Simulation summary

## Zr2As2S in No. 139
GGA-PBEsol results
density of electronic states g(E) within roughly 0.2 eV on either side of the Fermi level: 0.237 states/eV per atom